Calculated properties

| compound | space group | method | calculated electronic band gap [eV] |
|---|---|---|---|
| CdHg2Zn2Se5 | I-4m2, #119 | TASK | 1.08 |
| Ba3SSe2 | P-3m1, #164 | PBEsol | 1.85 |